When MgY2SnO6 [R-3] is calculated with r2SCAN, the formation energy from the elements is -3.04 eV/atom.

We ran AM05 on Cs2CdGeS4 [I-4] and found that its formation energy from the elements is -0.90 eV/atom.